DFT results

reaction BiF$_{4}$⁺(g) → BiF$_{3}$⁺(g) + F(g) by ωB97M-V//ωB97X-D3(BJ) (remark: not checked against measurements; unsure, as CCSD(T) disagrees) -> dissociation energy at 0 K 2.10 eV
H-loss channel forming MoH$_{2}$⁻ in DEA to gaseous MoH$_{3}$ by r2SCAN-D4//ωB97X-D3(BJ) (remark: not checked against measurements) -> thermochemical threshold energy at 0 K 1.47 eV
the reaction CH3CH* → CH3C* + H* on Al-terminated Al3Ta(110) by harmonic transition-state theory on RPBE//rev-vdW-DF2 -> log10 of the forward rate constant in s⁻¹ (200 °C) 3.0, log10 of the forward rate constant in s⁻¹ (300 °C) 4.7, log10 of the forward rate constant in s⁻¹ (400 °C) 6.0, log10 of the backward rate constant in s⁻¹ (300 °C, per site at unit coverages) 10.5
O_Rh in Rh(110) (site depth 5.2 Å), O shifts off the site during geometry optimization by rev-vdW-DF2 (remark: this method missed its lab check on pure metals) -> substitution energy (O taken from gaseous H2O minus H2, Rh returned to solid Rh) 3.48 eV